[v2-sregTM] (001)-oriented Co1 S1 Se1 surface (#198), 11.1 Å slab: density of states N(E) averaged over approximately E_F ± 0.2 eV = 0.622 states/eV per atom
[PBEsol] (110)-oriented Al3 Co2 Nb1 surface (#123), 6.0 Å slab: density of states N(E) averaged over approximately E_F ± 0.2 eV = 0.952 states/eV per atom